Calculated properties

Crystal; Case; Functional; Average AIM (Bader) charge of Mg [e]; Average AIM (Bader) charge of Hf [e]; Average AIM (Bader) charge of O [e]
antipolar orthorhombic (Pbca) HfO2 doped with 6.25 cat.% Mg, charge-compensated by oxygen vacancies on 3.12% of the O sites; clamped to the polar phase's (111) plane at +2% biaxial strain, in its own lowest orientation, one quasi-random Hf30Mg2O62 cell; r²SCAN+rVV10; 1.77; 2.73; -1.38